## AlInO$_{3}$ (No. 146)
GGA-PBEsol results
electron effective mass: 0.28 electron masses

## HfSe$_{2}$, nanosheet, under an in-plane biaxial strain of -1%
BLYP results
electron affinity: 5.15 eV

## LiInOTe (Pmm2), -2.25% biaxial strain in the (001) plane
LDA results
theoretical band gap: 0.00 eV

## Zn$_{5}$MgS$_{6}$ (No. 156)
PET-OMat-S (machine-learned potential) results
formation energy: -0.91 eV per atom

## NiMo (No. 166)
PET-OMat-S (machine-learned potential) results
remark: without LO-TO splitting
highest zone-center phonon: 219 cm⁻¹

## GeSb$_{2}$S$_{4}$ (No. 119), at p = 3 GPa
GGA-PBEsol results
lattice constant a: 5.346 Å
lattice constant c: 10.53 Å
density: 4.904 g/cm³
mean distance to the nearest neighbour: 2.638 Å
mean distance from the S site to its first shell of neighbours: 2.666 Å

## Co$_{3}$Ag (No. 221)
r²SCAN results
density of states within about 0.2 eV of the Fermi level: 0.684 states/eV per atom
mean Fermi velocity: 3.695 10⁵ m/s
spin polarisation near the Fermi level: -65.71 %
largest spin moment on one atom: 2.005 μB

## AlGaNAs (No. 156), under uniaxial strain of +0.75% in the [0001] direction
GGA-PBE results
density of states within about 0.2 eV of the Fermi level: 0.108 states/eV per atom
energy relative to the unstrained cell: 0.519 meV/atom
uniaxial stress, positive in tension: 1.275 GPa

## ZnSnO2 (P4mm), at 2 GPa
HSE06@PBE results
theoretical band gap: 1.72 eV

## NiCoFe$_{2}$ (No. 123), biaxial ε$_{∥}$ = -0.5%, (001) plane
PW91 results
magnetic moment: 1.87 μB per atom

## In$_{2}$Al$_{4}$As$_{4}$BiP (No. 156), at p = 1.5 GPa
r²SCAN results
lattice constant a: 4.108 Å
lattice constant c: 20.47 Å
density: 4.867 g/cm³
mean distance to the nearest neighbour: 2.483 Å
shortest distance from Al to its first shell of neighbours: 2.345 Å
longest distance from Al to its first shell of neighbours: 2.711 Å

## Mg$_{3}$Li$_{2}$As$_{2}$S (No. 123)
PET-OMAD-S (machine-learned potential) results
volume: 17.7 Å³ per atom